First-principles data

[r2SCAN meta-GGA] Al2 Ge2 K3 Mn5 O18 (P1): total magnetic moment per atom = 0.00 μB/atom